DFT results

Within r2SCAN ΔSCF on r2SCAN+rVV10 geometries, an N atom (in C9H17N2Zr; bonded to 2 C and Zr; one of 2 alike) of the adsorbed product of the step O-H* + ZrCp(NMe2)3 → O-Zr(C5H5)(NMe2)2* + HNMe2 on hydroxylated α-Al2O3(0001) surface with 15.3 bridging OH groups per nm² (adsorbate coverage of 0.73 per nm²) (remark: not checked against measurements; the product may have lower forms) is found to have a N 1s core-level shift relative to N bonded to 2 C and Zr in gas-phase ZrCp(NMe2)3 of -1.72 eV, an initial-state part of the N 1s shift (relative to N bonded to 2 C and Zr in gaseous ZrCp(NMe2)3) of -1.10 eV and a final-state (screening) part of the N 1s shift (relative to N bonded to 2 C and Zr in gaseous ZrCp(NMe2)3) of -0.62 eV. As in an interstitial position in tetragonal lead titanate was studied in r2SCAN with HSE06 band edges (remark: a lower state may be missing), where its E_ZPL (hole capture, initial charge -1) equals 1.86 eV, its reorganisation energy λ for hole capture by a centre of charge -1 equals 0.65 eV, its average vibrational quantum for hole capture by a center of charge -1 equals 44 meV, its lower limit on the Huang–Rhys factor for hole capture by a center of charge -1 equals 14.9, its classical energy barrier for hole capture by multiphonon emission at charge -1 equals 0.56 eV and its emission FWHM at 300 K for hole capture in charge state -1 equals 0.48 eV. W in an interstitial position in tetragonal barium titanate [#99] was studied in DFT-HSE06 (remark: the perfect host is probably unstable at 0 K; a lower state may be missing; spin-orbit coupling matters here, and is left out; less sure for a partly filled d or f shell; the host's gap is unsure; the guest may have taken a host atom's site; this method missed its lab check), where its (3+/4+) thermodynamic transition level above the valence band edge equals 2.79 eV and its (3+/4+) thermodynamic transition level below the conduction band edge equals 0.58 eV. An O atom (bonded to 4 In at 2.19 to 2.25 Å) in non-crystalline In–Ga–Zn oxide with [In]:[Ga]:[Zn] = 10:1:1 (defect-free, melt-quenched sample 4) was studied in LAK on r2SCAN geometries (remark: such values missed their lab check; a learned potential made the glass), where its C_Q(¹⁷O) equals -1.80 MHz. a free-standing (011) slab of polar orthorhombic (Pca21) HfO2 with 8 cation layers (bulk P along [001], H2O surface density of 3 per 37 Å² on each of the two faces) was studied in LDA on r2SCAN+rVV10 geometries (remark: not checked against measurements; sensitive to the arrangement of H), where its vacuum-level shift on going from the negatively to the positively polarised face equals -2.26 eV. Within TASK, a Ga vacancy near the interface of Al2O3 on GaN(0001) (in GaN, 0.8 Å from interface 1 (GaN (0001), Ga face, against Al2O3), 3 N + 1 O neighbours) (remark: one site in one model; a metastable level in HSE06; the defect moves or rebonds away from this site; includes a wider rearrangement of the stack; not converged with the cell's size; the same calculation in HSE06 missed its lab check) is found to have a thermodynamic charge-state transition energy (+2/+1) from the valence band top of GaN of 1.36 eV and a thermodynamic charge-state transition energy (+2/-1) from the valence band top of GaN of 1.13 eV. Within PBEsol (partly with r2SCAN force constants) + T-matrix and Boltzmann transport, an Y atom occupying a C lattice site in 4H-silicon carbide [#186] (4H structure, Y displaced from the quasi-cubic C site on relaxation, defect charge +2, 1 unpaired spin, no electron-phonon scattering, orientational average) (remark: the same calculation in r2SCAN missed its lab check on dopants that give free carriers; the defect's scattering is probably a little low; leaves out scattering by the defect's spin or reorientation; from a small supercell, whose images affect the defect strongly) is found to have a lattice contribution to the thermal conductivity at 300 K with 1 × 10¹⁷ defects per cm³ of 420 W m⁻¹ K⁻¹, a k_L (300 K, defect conc. 1e18 cm⁻³) of 386 W m⁻¹ K⁻¹, a lattice thermal conductivity at 300 K for a defect concentration of 1 × 10¹⁹ cm⁻³ of 256 W m⁻¹ K⁻¹ and a phonon thermal conductivity at 300 K and a defect density of 1 × 10²⁰ cm⁻³ of 101 W m⁻¹ K⁻¹. Within DFT-r2SCAN, an ordered alloy formed by replacing 1 out of every 8 Al atoms with Mn in aluminum nitride [#186] (WZ structure, P3m1 Al7MnN8 cell, charge state q = 0, tension ∥ [0001], other σ_ij = 0) is found to have a ΔV/V_0 at 1% tensile strain of 0.5 %, a ΔV/V_0 at 2.5% tensile strain of 1.4 %, a ΔV/V_0 at 5% tensile strain of 2.5 %, a ΔV/V_0 at 7.5% tensile strain of 4.1 %, a ΔV/V_0 at 10% tensile strain of 6.1 % and a ΔV/V_0 at 12.5% tensile strain of 8.1 %.